formula & space group & functional & ΔH$_{f}$ [eV/atom] \\
\hline
Mg$_{4}$RhPd & #123 & HSE06 hybrid DFT & -0.6 \\